Calculated properties

Calculations on CuPtF6 [P-31c] with DFT (r2SCAN) yield a density of states within about 0.4 eV of the Fermi level of 0.340 states/eV per atom, a spin polarisation near the Fermi level of -99.86 % and a largest spin moment on one atom of 0.802 μB.
Calculations on FeBi2O6 [Pnnm] (external pressure of 5 GPa) with DFT (r2SCAN) yield a density of states within about 0.4 eV of the Fermi level of 0.278 states/eV per atom, a spin polarisation near the Fermi level of -9.86 % and a largest spin moment on one atom of 1.988 μB.
With DFT (LDA), we obtain for Na2LiFeH6 [P-3m1] (spins parallel) a density of states within about 0.4 eV of the Fermi level of 0.389 states/eV per atom, a spin polarisation near the Fermi level of -99.48 % and a largest spin moment on one atom of 0.987 μB.
With DFT (r2SCAN), we obtain for Sr2NiO4 [I4/mmm] ((110)-layered antiferromagnetic order) a density of states within about 0.4 eV of the Fermi level of 0.941 states/eV per atom and a largest spin moment on one atom of 0.000 μB.